First-principles data

With hybrid DFT (HSE06), we obtain for a Si vacancy near the interface of SiO2 on the (0001) and (000-1) faces of 4H-SiC (6.4 Å from the SiO2/4H-SiC(000-1) interface (C face, interface 2), on the SiC side, site bonded to 4 C) (remark: one site in one model; the defect moves or rebonds away from this site; this method missed its lab check) an isotropic C-13 hyperfine coupling of the atom with the most spin at charge state +1 of 119.5 MHz.